DFT results

With r²SCAN+D3(BJ), we obtain for cubic Fr2TlAlF6 (110) [Fm-3m, cubic] (9.6 Å film) an ionization potential of 6.83 eV.

With r²SCAN+D4, we obtain for tetragonal ordered In0.5Al0.5S (100) [I4/mcm, tetragonal] (11.7 Å film) an ionization potential of 5.25 eV.

Calculations on the (010) surface of Sc3NO3 [P21/m] (4.7 Å film) with DFT (LDA) yield an ionization potential of 5.11 eV.

Calculations on orthorhombic Na3BrI2 (100) [Immm, orthorhombic] (11.0 Å film) with TASK yield an ionization potential of 6.00 eV.

Calculations on a two-dimensional (2D) nanosheet of monoclinic BiSBr [P2_1/m, monoclinic] (2 layers) with r²SCAN+D3(BJ) yield an ionization potential of 6.71 eV.

With r²SCAN+D3(BJ), we obtain for orthorhombic ordered Cd0.6Zn0.4S (100) [Imm2, orthorhombic] (5.9 Å film) an ionization potential of 6.11 eV.

With MS0, we obtain for monoclinic In3GaAl2N6 (100) [C2, monoclinic] (14.9 Å film) an ionization potential of 5.30 eV.

Calculations on orthorhombic Cu2GeS2Te (100) [Imm2, orthorhombic] (3.9 Å film) with DFT-r2SCAN yield an ionization potential of 4.90 eV.

With DFT-r2SCAN, we obtain for a two-dimensional (2D) nanosheet of monoclinic Bi2Sb4Se4Te5 [Cm, monoclinic] (1 layer) (remark: doubtful) an ionization potential of 5.14 eV.

With rSCAN, we obtain for monoclinic KHgSe (001) [C2/m, monoclinic] (21.7 Å film) an ionization potential of 3.47 eV.

Calculations on orthorhombic SnGe2 (001) [Imma, orthorhombic] (12.0 Å film, hydrogen-capped) with HSEsol (remark: doubtful: this k-mesh is coarse for a metal) yield an ionization potential of 4.52 eV.

With TASK, we obtain for orthorhombic ordered Ga0.2Al0.8P0.8As0.2 (100) [Imm2, orthorhombic] (3.9 Å film) an ionization potential of 6.23 eV.

Calculations on hexagonal SrCuAs (11-20) [P-6m2, hexagonal] (4.2 Å film) with vdW-DF2 yield an ionization potential of 3.46 eV.

With HSEsol, we obtain for rhombohedral LiSn3BiTe5 (11-20) [R3m, rhombohedral] (6.6 Å film) an ionization potential of 4.99 eV.

Calculations on orthorhombic ordered Ga0.5Al0.5As0.5Sb0.5 (100) [Pmm2, orthorhombic] (18.8 Å film) with HISS yield an ionization potential of 5.32 eV.

Calculations on rhombohedral ordered Cd0.25Hg0.75S0.5Te0.5 (11-20) [R3m, rhombohedral] (4.4 Å film) with DFT-HSE06 yield an ionization potential of 5.84 eV.